* (010) CoF4Ni surface [Cmmm], slab thickness = 13.3 Å: r²SCAN+rVV10 (remark: doubtful: it includes the strain energy of another functional's geometry) surface energy 0.17 J/m2
* stishovite (O2Si), (100) surface, slab thickness = 8.5 Å: PBE+D3 ionization energy 8.62 eV; vs experimental value: O2Si (amorphous): ionisation energy = 9.4 eV
* (11-20) BiS2Tl surface [R-3m], slab thickness = 8.2 Å: PET-OMAD-S (machine-learned potential) surface energy 0.34 J/m2
* HfMoN2 [P-6m2], (11-20) surface, 7.3 Å film: GGA-PBE computed energy band gap 0.00 eV